formula  symmetry  theory  bulk modulus B [GPa]  lab value
ordered HgSe$_{0.75}$S$_{0.25}$  P$\bar{4}$3m, #215  DFT-LDA  60  -
Hf2ZrWC4  C2/m  PET-MAD-S 1.6 (machine-learned potential)  246  -
ordered Sc$_{0.6}$In$_{0.4}$N  Immm, #71  DFT (PBEsol)  199  -
MgB2TiO6  R-3  DFT (PBEsol)  153  -
tellurium  C2, #5  DFT-LDA  39  Te (P3121): bulk modulus 23 GPa (298 K, isothermal)
Cd4ZnHgSSe5  P1  Stillinger-Weber (force field)  57  -
ordered Ga$_{0.6}$Al$_{0.4}$P$_{0.4}$As$_{0.6}$  Imm2, #44  PET-OMat-S (machine-learned potential)  68  -
rock-salt NaCl  Fm-3m  MACE-MPA-0 (machine-learned potential)  21  bulk modulus 23.8 GPa (halite, static compression)
ordered BaSi$_{1.25}$Ge$_{0.75}$  C2, #5  PET-OMat-S (machine-learned potential)  40  -
CoCuAl2  Cmmm  EAM (force field)  84  -
ordered Al$_{0.5}$In$_{0.5}$P$_{0.5}$As$_{0.25}$Sb$_{0.25}$  Pmm2, #25  DFT (PBEsol)  64  -
ordered Mg$_{0.5}$Cd$_{0.25}$Zn$_{0.25}$O  Amm2, #38  DFT (PBE)  102  -
ordered Ga$_{0.5}$Al$_{0.5}$InO$_{3}$  R3, #146  DFT (PBEsol)  179  -
FeNiPt  Imm2, #44  EAM (force field)  193  -
NbRu$_{5}$Ti$_{4}$  P4/m, #83  DFT (PBEsol)  239  -
ordered AlP$_{0.25}$As$_{0.5}$Sb$_{0.25}$  P3m1, #156  PET-MAD-S 1.6 (machine-learned potential)  66  -
AsGa$_{3}$In$_{3}$P$_{5}$  Cm, #8  MACE-MPA-0 (machine-learned potential)  66  -
CoCu$_{2}$Ni  Pmmm, #47  EAM (force field)  146  -
Fe$_{8}$Mo$_{2}$TiW  P3m1, #156  EAM (force field)  211  -
ordered Ge$_{2.5}$Si$_{1.5}$C  Cm, #8  GFN1-xTB (tight binding)  90  -
Al$_{5}$GaN$_{6}$  P31m, #157  DFT (PBEsol)  200  -
ordered Al$_{2}$Sn$_{0.5}$Si$_{0.5}$O$_{5}$  Amm2, #38  SevenNet-0 (machine-learned potential)  185  -
AlBr$_{2}$Cl$_{4}$Sc  P$\bar{1}$, #2  PET-OMat-S (machine-learned potential)  24  -
Ag3AuHg4Te4I4  Pm  PET-OMAD-S (machine-learned potential)  18  -